## Ac2O5Zn2 (space group Pnma)
r2SCAN+U results
crystal density: 8.40 g/cm³
ΔE vs. competing phases: 20 meV/atom

## CuNbO4 (space group P2/c)
r2SCAN results
crystal density: 5.62 g/cm³
ΔE vs. competing phases: 109 meV/atom
cohesion energy: 5.45 eV atom⁻¹

## LuMn8O48Se8Sr7 (space group P1)
r2SCAN+U results
crystal density: 4.90 g/cm³
ΔE vs. competing phases: 97 meV/atom

## AlCd2LiS6Zn2 (space group P1)
r2SCAN+rVV10 results
crystal density: 3.77 g/cm³
ΔE vs. competing phases: 21 meV/atom
cohesion energy: 3.53 eV atom⁻¹